DFT results

Crystal	Symmetry	Method	Remark	Energy relative to the Fm-3m structure [meV/atom]
AlZnY2	Amm2	SCAN	doubtful: it includes the strain energy of another functional's geometry	14.10